Simulation summary

crystal & space group & method & density of states within about 0.4 eV of the Fermi energy [states/eV per atom] \\
\hline
trigonal CoAuSn₂ & P3̄m1 & PBEsol & 0.593 \\